Computed values

Compound	Symmetry	Case	Theory	Result
MnFe2Sn3	No. 65	-	LDA	electronic density of states near the Fermi level (within about 0.2 eV) 0.863 states/eV per atom; spin polarization around the Fermi energy -16.62 %; largest atomic spin magnetic moment 2.385 μ_B
HfGaB4	Immm	-	GGA-PBEsol	V/N 9.7 Å3/atom
CsGa6	No. 221	-	LAK	electronic density of states near the Fermi level (within about 0.2 eV) 0.398 states/eV per atom
YRu2Cd3	No. 191	at a pressure of 5 GPa	SG4	V/N 18.8 Å3/atom
Fe3Co2Al3	No. 160	-	BEEF-vdW	computed bandgap 0.00 eV
Ta3MoN2	No. 156	-	revTPSS	computed bandgap 0.00 eV
B20 CrGe	-	at a pressure of 6 GPa	TASK	electronic density of states near the Fermi level (within about 0.2 eV) 0.516 states/eV per atom; spin polarization around the Fermi energy -35.25 %; largest atomic spin magnetic moment 2.114 μ_B
Ag9Cu	No. 83	(100) in-plane biaxial strain of +3%	N12	electronic density of states near the Fermi level (within about 0.2 eV) 0.272 states/eV per atom